DFT results

Co3 Fe4 Ni1 (P4/mmm) was studied in LDA, where its total magnetic moment per atom equals 2.04 Bohr magnetons per atom.